DFT results

With r2SCAN, we obtain for the neutral Al vacancy in PdAl (space group No. 198) (Al-rich) a ΔEf of 2.8 eV.